Calculated properties

| Crystal | Space group | System | Functional | Lowest zone-centre optic mode frequency (negative when imaginary) [1/cm] |
|---|---|---|---|---|
| MgGeTe2 | R-3m | - | PBEsol | 71.70 |
| CrB-type YGe | Cmcm | +2.4% shear strain between [010] and [100] | HSE06 | 110.1 |
| tetragonal SrLu$_{2}$S$_{2}$H$_{4}$ | I4/mmm | +0.5% uniaxial strain along [100] | PBEsol | 70.71 |
| ZrIn3 | I4/mmm | +2.4% biaxial strain in the (001) plane, other dimensions held | HSE06 | 70.06 |
| monoclinic In$_{3}$AlAs$_{4}$ | Pm | - | r²SCAN | 43.97 |
| orthorhombic LiGaSn | Fmmm | - | PET-OMat-S (machine-learned potential) | 58.05 |
| triclinic Hg$_{2}$InAlI$_{4}$ | P1 | +1.5% biaxial strain in the (001) plane | PBEsol | 10.85 |
| Sr2PtH4 | I4/mmm | -2% biaxial strain in the (001) plane | SevenNet-l3i5 (machine-learned potential) | 72.50 |
| cubic AlTe | Fm$\bar{3}$m | +0.75% uniaxial strain along [001] | r²SCAN | 102.5 |
| trigonal Y$_{3}$PdHg$_{2}$ | P$\bar{3}$m1 | - | r²SCAN | 25.64 |
| tetragonal MoNi | P4/nmm | - | PET-OMat-S (machine-learned potential) | 38.02 |
| Y2Ni2Te | P-6m2 | -1% biaxial strain in the (0001) plane | r²SCAN | 85.21 |